Simulation summary

Within HSE06, TiSi2C3 in P3m1 (at 15 GPa) is found to have a calculated electronic band gap of 1.68 eV.